Calculated properties

- monoclinic HfO2 [P21/c], strontium substituting for hafnium (Sr_Hf), charge -1, spin 1/2, about C1 symmetry, nucleus: Hf with 7 O at 2.02 to 2.43 Å, 2.02 Å from the atom with the most spin: HSE06 hybrid DFT (remark: this charge is never the stable one) spin-up minus spin-down electron count in the atom's Voronoi cell -0.016 electrons, l = 0 projected spin population in the atom's PAW sphere -0.001 electrons, site-projected net spin of p character (PAW sphere) -0.001 electrons, atomic d spin population ρd (PAW sphere) -0.015 electrons
- 4H-SiC [P63mc], gold substituting for silicon (Au_Si), 4H polytype, charge -2, spin 1/2, on the hexagonal site of Si, about Cs symmetry, nucleus: C with 4 Si at 1.87 to 1.90 Å, 4.76 Å from the atom with the most spin, mean of 2 alike: r²SCAN on HSE06 geometries spin-up minus spin-down electron count in the atom's Voronoi cell 0.046 electrons
- monoclinic ZrO2 [P21/c], magnesium substituting for zirconium paired with carbon substituting for oxygen (Mg_Zr–C_O), charge -1, spin 1/2, on the O site with 3 Zr at a mean 2.09 Å, about C1 symmetry, nucleus: C with 1 O at 1.40 Å, 3 Zr at 2.27 to 2.61 Å and 1 Mg at 2.50 Å, part of the defect and with the most spin: r²SCAN on HSE06 geometries (remark: this charge is never the stable one) spin-up minus spin-down electron count in the atom's Voronoi cell 0.594 electrons
- cubic Y2O3 [Ia-3], Al on Y's site next to a vacancy of O, charge +1, spin 1/2, on the Y site with 6 O at a mean 2.28 Å, about C1 symmetry, nucleus: Y with 5 O at 2.20 to 2.39 Å, 4.04 Å from the atom with the most spin: PBEsol on HSE06 geometries spin-up minus spin-down electron count in the atom's Voronoi cell 0.184 electrons
- β-Si3N4, technetium substituting for silicon (Tc_Si), charge 0, spin 1/2, about Cs symmetry, nucleus: Si with 4 N at 1.71 to 1.75 Å, 3.01 Å from the atom with the most spin, mean of 2 alike: r²SCAN on HSE06 geometries spin-up minus spin-down electron count in the atom's Voronoi cell 0.003 electrons
- monoclinic Ga2O3, titanium substituting for gallium paired with fluorine substituting for oxygen (Ti_Ga–F_O), charge +1, spin 1/2, on the O site with 3 Ga at a mean 1.91 Å and the Ga site with 6 O at a mean 2.00 Å, about C1 symmetry, nucleus: Ti with 5 O at 1.95 to 2.14 Å and 1 F at 2.14 Å, part of the defect and with the most spin: PBEsol on HSE06 geometries spin-up minus spin-down electron count in the atom's Voronoi cell 0.771 electrons
- diamond-cubic Ge, substitutional copper dopant (Cu_Ge), at the measured lattice, charge 0, spin 1/2, about Cs symmetry, nucleus: Ge with 4 Ge at 2.45 to 2.46 Å, 6.17 Å from the atom with the most spin, mean of 2 alike: r²SCAN on HSE06 geometries (remark: probably depends on the cell's size; sensitive to the k-mesh) spin-up minus spin-down electron count in the atom's Voronoi cell 0.029 electrons
- hexagonal La2O3 [P-3m1], nitrogen substituting for oxygen paired with nitrogen substituting for oxygen (N_O–N_O), charge -1, spin 1/2, on the O site with 6 La at a mean 2.73 Å and the O site with 4 La at a mean 2.39 Å, about Cs symmetry, nucleus: La with 2 N at 2.34 to 2.78 Å and 5 O at 2.37 to 2.83 Å, 2.78 Å from the atom with the most spin, mean of 2 alike: PBEsol on HSE06 geometries (remark: this charge is never the stable one) spin-up minus spin-down electron count in the atom's Voronoi cell 0.008 electrons